{"formula": "Pd6LuNaO8", "sg": "Pm-3", "case": "V_Pd^0 center, cell size N_atoms = 32", "xc": "DFT-r2SCAN", "mean radial displacement of the defect's first coordination shell (positive outward) [angstrom]": 0.074, "largest displacement of a host atom [angstrom]": 0.258}
{"formula": "ZnCd4S4Se", "sg": "Imm2", "case": "(010) face, t_film = 8.1 Å", "xc": "HSE03+SOC", "conduction band minimum below the vacuum level [eV]": 4.0}
{"formula": "SnIn", "sg": "Pmmn", "case": "Zn_In center, x_Zn = 25%", "xc": "DFT-r2SCAN", "near-Fermi-level density of states (DOS, window half-width ≈ 0.4 eV) [states/eV per atom]": 0.458}
{"formula": "Cs2K2HgSb2", "sg": "R-3m", "xc": "DFT-PBEsol", "computed smallest direct gap [eV]": 0.946}
{"formula": "AuAgCoY8", "sg": "Cm", "xc": "DFT-r2SCAN", "reflectance at 589 nm [%]": 51.18, "real part of the complex refractive index at 589 nm": 2.660, "extinction coefficient κ (λ = 589 nm)": 2.898, "real part of the complex refractive index at 193 nm": 1.183, "extinction coefficient κ (λ = 193 nm)": 1.523}
{"formula": "FePt2Ni8", "case": "(100) film, about 12 Å thick (on the ordered crystal's own axes)", "xc": "DFT-HSE06", "remark": "doubtful", "WF [eV]": 4.5}
{"formula": "Al6NP3As2", "sg": "Pm", "xc": "mTASK", "directionally averaged hole effective mass (harmonic mean) [m0]": 0.372}
{"formula": "Hf6SiBi2", "sg": "P31m", "xc": "DFT-r2SCAN", "near-Fermi-level density of states (DOS, window half-width ≈ 0.4 eV) [states/eV per atom]": 0.525}
{"formula": "CsZn4P3", "sg": "P4/mmm", "case": "Se substituting for P (8-fold site), 1 in 12", "xc": "DFT-r2SCAN", "a-axis lattice constant [angstrom]": 4.134, "c-axis length [angstrom]": 10.26, "avg. dopant–NN distance (8 neighbors) [angstrom]": 2.736, "relative change in volume per atom [%]": 2.230}
{"formula": "InAuSc", "sg": "P-6m2", "case": "(11-20) face, t_film = 9.3 Å", "xc": "DFT-HSE06", "WF [eV]": 4.5}
{"formula": "InScYN3", "sg": "P2/m", "case": "C_N center (next to 3 In, 1 Sc and 2 Y), 1 out of 12", "xc": "DFT-HSE06", "ΔE_sub [eV]": 3.9}
{"formula": "Pt4SnS10", "sg": "P-1", "case": "Fe_Pt center (site 2 of 2), 1 out of 8", "xc": "N12", "remark": "doubtful: it includes the strain energy of another functional's geometry", "ΔE_sub [eV]": 0.7}
{"formula": "TlSe-type GaInSe2", "case": "Hg_Ga center, 1 out of 8", "xc": "DFT-HSE06", "remark": "doubtful: it includes the strain energy of another functional's geometry", "ΔE_sub [eV]": 1.9}
{"formula": "In2MgPo4", "sg": "I-4", "case": "Po_Mg^0 center, supercell size: 35 atoms, reference: pure elements", "xc": "DFT-HSE06", "remark": "doubtful: it includes the strain energy of another functional's geometry", "formation energy [eV]": 3.4}
{"formula": "GaAl2Cu2NiZrSc2", "sg": "Amm2", "xc": "DFT (LDA)", "remark": "doubtful: it includes the strain energy of another functional's geometry", "formation energy from the elements [eV per atom]": -0.6}
{"formula": "W3PN2", "sg": "P-62c", "xc": "SevenNet-l3i5 (machine-learned potential)", "compression modulus [GPa]": 351}